With r²SCAN, we obtain for Al2ZnSe4 in P-42m (+1.5% uniaxial strain along [110]) a computed bandgap energy of 2.56 eV. Measurements on unstrained Al2ZnSe4 (phase not stated) find a band gap of 3.68 eV (single crystal, 10 K, direct, A exciton series limit, E||c, excitonic reflection spectra).
Calculations on Sn2SiS2Se4 in P3m1 with HSE06+D3 yield a computed bandgap energy of 0.82 eV.
Calculations on HgCd2MgS4 in I-42m with PBEsol yield a computed bandgap energy of 1.12 eV.
With LAK, we obtain for Cr2La2O3Te2 in I4/mmm (remark: not the ground state) a computed bandgap energy of 0.00 eV.